First-principles data

Formula & Space group & System & Functional & Remark & Result & measured \\
\hline
InGaN2 & No. 8 & - & PBEsol & - & density 6.609 g cm⁻³; mean distance to the closest neighbouring atom 2.000 Å; a-axis length 12.34 Å; b lattice parameter 3.349 Å; c-axis length 5.843 Å; β angle of the conventional unit cell 117.8 deg & - \\
Sc2TaNbO8 & Cmmm & 1 + 1 superlattice & PBE & - & Ta–neighbour distance averaged over the 6 closest atoms 2.011 Å & - \\
SnSSe & - & sheet, two layers, turned 180°, Se over S & PBE+D3(BJ) & doubtful & E_vac − E_VBM 6.31 eV & - \\
GaSe & - & sheet, two layers, turned 180°, Se over Ga & PBE+D3(BJ) & - & interlayer binding energy Eb of the two sheets 0.291 J/m² & - \\
InS & - & sheet, two layers, parallel, S over S & HSE06 & - & E_vac − E_VBM 6.71 eV & - \\
wurtzite CdTe & No. 186 & - & PBE & - & density 5.492 g cm⁻³; mean distance to the closest neighbouring atom 2.866 Å; a-axis length 4.676 Å; c-axis length 7.665 Å; Cd–neighbour distance averaged over the 4 closest atoms 2.867 Å & density = 5.9 g/cm³ (wurtzite, 300 K), a = 4.57, c = 7.47 Å (hexagonal) \\
Mn2Fe2Pt2CoNi & No. 7 & (2+2) SL & LDA & doubtful: it includes the strain energy of another functional's geometry & enthalpy of formation 0.18 eV per atom & - \\
PbCl2 & - & 2D sheet, two monolayers in the same orientation, chlorine above lead & rev-vdW-DF2 & - & E_vac − E_VBM 7.46 eV & - \\
Ti2CoCu & No. 129 & - & EAM (force field) & - & G_Hill 34.97 GPa; Young's modulus (Voigt–Reuss–Hill average) 95.42 GPa; C11 126.5 GPa; C12 112.8 GPa; C13 110.8 GPa; C33 134.2 GPa & - \\
Ta2WCo & No. 225 & - & MACE-MPA-0 (machine-learned potential) & - & G_Hill 84.79 GPa; Young's modulus (Voigt–Reuss–Hill average) 228.5 GPa; C11 368.3 GPa; C12 190.4 GPa; C44 82.14 GPa; highest Γ-point phonon frequency of the simulation cell 197.3 cm^-1 & - \\
CsNaAu2 & No. 123 & - & LDA & - & DOS near EF (about ±0.4 eV) 0.105 states/eV per atom & - \\
YHO2 & P21/m & - & r²SCAN & - & enthalpy of formation -2.91 eV per atom & - \\